| Formula | Space group | Case | Functional | Remark | Result |
|---|---|---|---|---|---|
| Ru(0001)-(2×2) with 0.25 ML of O in hcp sites | - | O atom (bonded to N) of intact adsorbed N2O, surface coverage 0.99 nm⁻² | r²SCAN ΔSCF on r²SCAN+rVV10 geometries | not checked against measurements; at best metastable, as a reacted form is lower | O 1s core-electron binding energy shift (ΔCEBE) relative to O bound to N in an isolated N2O molecule once the adsorbate-free substrate's work function is added -3.14 eV; O 1s initial-state shift vs. N-bound O in N2O(g), adsorbate-free surface work function added 0.72 eV; final-state component ΔE_final of the O 1s shift from O bonded to N in N2O gas, after addition of the work function of the surface without adsorbate -3.86 eV |
| monoclinic Sc3NiSi3 | No. 12 | r2SCAN cell and atomic positions, with c > a > b | HSE06 + Boltzmann transport with a constant mean free path | the same calculation in r2SCAN missed its lab check | directional mean of the ordinary Hall coefficient for ωcτ ≪ 1 at 295 K (RH < 0 for electrons) 4.63 ×10⁻¹⁰ m³/C |
| the reaction cyclo[CH(SiCl)CHCHCHCH]* → cyclo[CH(Si)CHCHCHCH]* + Cl* on Si-terminated NiSi2(111) | - | - | r²SCAN+rVV10//rev-vdW-DF2 | the same calculation in rev-vdW-DF2 missed its lab check | ETS − EIS, with the adsorbed reactant as initial state 0.66 eV |
| rearranged bare β-Si3N4(0001) after 3-for-1 replacement of nitrogen by chlorine (2.7 N replaced per nm²) | - | reaction N(surface) + 3/2 Cl2(g) → 3 Cl(surface) + 1/2 N2(g), surface unit cell of 1.50 nm² | r²SCAN+rVV10 | not checked against measurements; a rebuilt layer, which a real surface needn't reach; its edge-sharing tetrahedra may be unusually reactive | ΔEr averaged over coverage from 0 to this value -7.27 eV |